First-principles data

At the DFT-PBEsol level, RbNiO6I (space group P312) shows an elastic stiffness constant C<sub>33</sub> of 59.88 GPa, an elastic stiffness constant C<sub>44</sub> of 14.50 GPa, a Poisson's ratio (Hill) of 0.287, a speed of sound (longitudinal, polycrystalline) of 4.644 km s⁻¹, a transverse elastic wave velocity in the polycrystal of 2.537 km s⁻¹ and a θ<sub>D</sub>^el of 339.6 K.

According to DFT (r2SCAN), CaLuSeS (space group P4mm) has an elastic stiffness constant C<sub>33</sub> of 189.0 GPa, an elastic stiffness constant C<sub>44</sub> of 36.95 GPa, a Poisson's ratio (Hill) of 0.234, a speed of sound (longitudinal, polycrystalline) of 4.852 km s⁻¹, a transverse elastic wave velocity in the polycrystal of 2.858 km s⁻¹ and a θ<sub>D</sub>^el of 335.6 K.

According to r²SCAN+D3(BJ), Cu<sub>2</sub>TeBr<sub>6</sub> (space group R-3, no. 148) has an elastic stiffness constant C<sub>33</sub> of 24.21 GPa, an elastic stiffness constant C<sub>44</sub> of 5.61 GPa and a Poisson's ratio (Hill) of 0.294.

At the PBEsol+U level, CaMg6La (space group P-6m2) shows an elastic stiffness constant C<sub>33</sub> of 72.21 GPa, an elastic stiffness constant C<sub>44</sub> of 12.35 GPa and a Poisson's ratio (Hill) of 0.401.

According to DFT (r2SCAN), gold nickel antimonide (Au<sub>5</sub>NiSb) (space group P4/mmm, no. 123) (same cell size and shape as Au<sub>5</sub>NiAs) has an elastic stiffness constant C<sub>33</sub> of 194.4 GPa, an elastic stiffness constant C<sub>44</sub> of 50.20 GPa, a Poisson's ratio (Hill) of 0.406 and a speed of sound (longitudinal, polycrystalline) of 3.589 km s⁻¹.

At the DFT (r2SCAN) level, the Mg-Pd-Al compound MgPd<sub>5</sub>Al<sub>2</sub> (space group I4/mmm, no. 139) shows an elastic stiffness constant C<sub>33</sub> of 177.7 GPa, an elastic stiffness constant C<sub>44</sub> of 81.22 GPa, a Poisson's ratio (Hill) of 0.333, a speed of sound (longitudinal, polycrystalline) of 5.089 km s⁻¹, a transverse elastic wave velocity in the polycrystal of 2.546 km s⁻¹ and a θ<sub>D</sub>^el of 347.0 K.

According to DFT (r2SCAN), the Ti-Nb-Co compound Ti<sub>2</sub>Nb<sub>3</sub>Co<sub>5</sub> (space group P4/mmm, no. 123) has an elastic stiffness constant C<sub>33</sub> of 330.0 GPa, an elastic stiffness constant C<sub>44</sub> of 84.21 GPa, a Poisson's ratio (Hill) of 0.342, a speed of sound (longitudinal, polycrystalline) of 6.125 km s⁻¹, a transverse elastic wave velocity in the polycrystal of 3.003 km s⁻¹ and a θ<sub>D</sub>^el of 422.8 K.

At the rVV10 level, ordered Na<sub>0.5</sub>Li<sub>0.5</sub>VS<sub>2</sub> (space group P-3m1, no. 164) (same cell size and shape as NaLiTa<sub>2</sub>S<sub>4</sub>) shows an elastic stiffness constant C<sub>33</sub> of 109.0 GPa, an elastic stiffness constant C<sub>44</sub> of 30.85 GPa, a Poisson's ratio (Hill) of 0.197, a speed of sound (longitudinal, polycrystalline) of 5.884 km s⁻¹, a transverse elastic wave velocity in the polycrystal of 3.615 km s⁻¹ and a θ<sub>D</sub>^el of 461.5 K.

According to DFT-PBEsol, the U-Mn-Sn compound UMn<sub>2</sub>Sn<sub>2</sub> (space group I4/mmm, no. 139) (remark: not the ground state) has an elastic stiffness constant C<sub>33</sub> of 132.1 GPa, an elastic stiffness constant C<sub>44</sub> of 45.69 GPa, a maximum site-projected spin moment of 2.423 μ_B and a Poisson's ratio (Hill) of 0.377.

According to hybrid DFT (HSE06), strontium metatantalate (space group P4/mmm, no. 123) has an elastic stiffness constant C<sub>33</sub> of 444.9 GPa, an elastic stiffness constant C<sub>44</sub> of 62.74 GPa, a Poisson's ratio (Hill) of 0.297, a speed of sound (longitudinal, polycrystalline) of 7.002 km s⁻¹, a transverse elastic wave velocity in the polycrystal of 3.762 km s⁻¹ and a θ<sub>D</sub>^el of 523.3 K.

According to hybrid DFT (HSE06), the Y-Ag-Zn-Ga compound Y<sub>2</sub>AgZn<sub>4</sub>Ga<sub>3</sub> (space group P-4m2, no. 115) has an elastic stiffness constant C<sub>33</sub> of 133.6 GPa, an elastic stiffness constant C<sub>44</sub> of 44.25 GPa, a Poisson's ratio (Hill) of 0.273, a speed of sound (longitudinal, polycrystalline) of 4.529 km s⁻¹, a transverse elastic wave velocity in the polycrystal of 2.529 km s⁻¹ and a θ<sub>D</sub>^el of 315.9 K.

At the rVV10 level, Ta2Nb3Ti2 (space group R-3m) shows an elastic stiffness constant C<sub>33</sub> of 205.6 GPa, an elastic stiffness constant C<sub>44</sub> of 30.93 GPa, a Poisson's ratio (Hill) of 0.404, a speed of sound (longitudinal, polycrystalline) of 4.567 km s⁻¹, a transverse elastic wave velocity in the polycrystal of 1.831 km s⁻¹ and a θ<sub>D</sub>^el of 235.1 K.

At the DFT (r2SCAN) level, the Ni-Cu-Ag-Al compound Ni<sub>6</sub>CuAgAl<sub>4</sub> (space group I4/mmm, no. 139) shows an elastic stiffness constant C<sub>33</sub> of 187.3 GPa, an elastic stiffness constant C<sub>44</sub> of 121.3 GPa, a Poisson's ratio (Hill) of 0.340, a speed of sound (longitudinal, polycrystalline) of 5.879 km s⁻¹, a transverse elastic wave velocity in the polycrystal of 2.895 km s⁻¹ and a θ<sub>D</sub>^el of 423.5 K.

At the DFT (r2SCAN) level, MgIn2Se4 (space group P-42m) shows an elastic stiffness constant C<sub>33</sub> of 44.33 GPa, an elastic stiffness constant C<sub>44</sub> of 23.74 GPa, a Poisson's ratio (Hill) of 0.285, a speed of sound (longitudinal, polycrystalline) of 3.517 km s⁻¹, a transverse elastic wave velocity in the polycrystal of 1.929 km s⁻¹ and a θ<sub>D</sub>^el of 209.4 K.

At the GAM level, MgLa<sub>2</sub>SiO<sub>6</sub> (space group R-3, no. 148) shows an elastic stiffness constant C<sub>33</sub> of 310.9 GPa, an elastic stiffness constant C<sub>44</sub> of 60.13 GPa, a Poisson's ratio (Hill) of 0.337, a speed of sound (longitudinal, polycrystalline) of 6.061 km s⁻¹, a transverse elastic wave velocity in the polycrystal of 3.005 km s⁻¹ and a θ<sub>D</sub>^el of 445.0 K.

At the DFT (r2SCAN) level, strontium platinum boride (SrPt<sub>3</sub>B) (space group P4mm, no. 99) shows an elastic stiffness constant C<sub>33</sub> of 217.4 GPa, an elastic stiffness constant C<sub>44</sub> of 41.37 GPa, a Poisson's ratio (Hill) of 0.355, a speed of sound (longitudinal, polycrystalline) of 4.046 km s⁻¹, a transverse elastic wave velocity in the polycrystal of 1.919 km s⁻¹ and a θ<sub>D</sub>^el of 252.3 K.

According to DFT (r2SCAN), potassium lithium thallium antimonide (KLiTlSb) (space group R3m, no. 160) has an elastic stiffness constant C<sub>33</sub> of 21.65 GPa, an elastic stiffness constant C<sub>44</sub> of 6.98 GPa, a Poisson's ratio (Hill) of 0.280, a speed of sound (longitudinal, polycrystalline) of 2.517 km s⁻¹, a transverse elastic wave velocity in the polycrystal of 1.391 km s⁻¹ and a θ<sub>D</sub>^el of 144.9 K.

At the DFT-PBEsol level, Ta8Cr (space group I4/mmm) shows an elastic stiffness constant C<sub>33</sub> of 311.1 GPa, an elastic stiffness constant C<sub>44</sub> of 67.33 GPa, a Poisson's ratio (Hill) of 0.353, a speed of sound (longitudinal, polycrystalline) of 4.311 km s⁻¹, a transverse elastic wave velocity in the polycrystal of 2.054 km s⁻¹ and a θ<sub>D</sub>^el of 267.6 K.

At the DFT-PBEsol level, CsZn4Sb2As (space group P4/mmm) shows an elastic stiffness constant C<sub>33</sub> of 35.81 GPa, an elastic stiffness constant C<sub>44</sub> of 17.37 GPa, a Poisson's ratio (Hill) of 0.312, a speed of sound (longitudinal, polycrystalline) of 2.882 km s⁻¹, a transverse elastic wave velocity in the polycrystal of 1.508 km s⁻¹ and a θ<sub>D</sub>^el of 170.5 K.

At the DFT (r2SCAN) level, PbCd4Se5 (space group I-4) shows an elastic stiffness constant C<sub>33</sub> of 57.15 GPa, an elastic stiffness constant C<sub>44</sub> of 9.02 GPa, a Poisson's ratio (Hill) of 0.420, a speed of sound (longitudinal, polycrystalline) of 3.200 km s⁻¹, a transverse elastic wave velocity in the polycrystal of 1.191 km s⁻¹ and a θ<sub>D</sub>^el of 128.3 K.

At the DFT (r2SCAN) level, Ca<sub>2</sub>SeF<sub>2</sub> (space group P-3m1, no. 164) (same cell size and shape as Ca<sub>2</sub>SF<sub>2</sub>) shows an elastic stiffness constant C<sub>33</sub> of 158.4 GPa, an elastic stiffness constant C<sub>44</sub> of 55.18 GPa, a Poisson's ratio (Hill) of 0.281, a speed of sound (longitudinal, polycrystalline) of 6.187 km s⁻¹, a transverse elastic wave velocity in the polycrystal of 3.417 km s⁻¹ and a θ<sub>D</sub>^el of 438.6 K.

At the DFT (r2SCAN) level, tantalum ruthenium germanide (Ta<sub>2</sub>RuGe<sub>2</sub>) (space group P4/mbm, no. 127) (same cell size and shape as Hf<sub>2</sub>RuGe<sub>2</sub>) shows an elastic stiffness constant C<sub>33</sub> of 209.2 GPa, an elastic stiffness constant C<sub>44</sub> of 74.87 GPa, a Poisson's ratio (Hill) of 0.275, a speed of sound (longitudinal, polycrystalline) of 4.609 km s⁻¹, a transverse elastic wave velocity in the polycrystal of 2.569 km s⁻¹ and a θ<sub>D</sub>^el of 331.2 K.

At the DFT-PBEsol level, the Ti-Ir-Ru compound Ti<sub>2</sub>Ir<sub>3</sub>Ru<sub>3</sub> (space group P-3m1, no. 164) shows an elastic stiffness constant C<sub>33</sub> of 452.3 GPa, an elastic stiffness constant C<sub>44</sub> of 115.6 GPa, a Poisson's ratio (Hill) of 0.316, a speed of sound (longitudinal, polycrystalline) of 5.566 km s⁻¹, a transverse elastic wave velocity in the polycrystal of 2.885 km s⁻¹ and a θ<sub>D</sub>^el of 398.9 K.

According to DFT (r2SCAN), SrCuSeF (space group P4/nmm, no. 129) has an elastic stiffness constant C<sub>33</sub> of 87.07 GPa, an elastic stiffness constant C<sub>44</sub> of 11.86 GPa, a Poisson's ratio (Hill) of 0.358, a speed of sound (longitudinal, polycrystalline) of 4.096 km s⁻¹, a transverse elastic wave velocity in the polycrystal of 1.924 km s⁻¹ and a θ<sub>D</sub>^el of 245.2 K.